Computed values

Crystal; Case; Theory; Remark; A_iso(⁵⁵Mn) [MHz]; ⁵⁵Mn dipolar HFC constant (A∥ − A_iso)/2 [MHz]
anatase TiO2; point defect Mn_Ti, charge +1, spin 2, about Cs symmetry, nucleus: Mn with 6 O at 1.84 to 1.94 Å, part of the defect and with the most spin; r²SCAN on HSE06 geometries; "transition-metal guests' couplings missed their lab check; a lower, rearranged state exists; a state with opposed spins is lower; the ground state is unsure; the orbital term is left out, and may be large"; -90.3; 1.68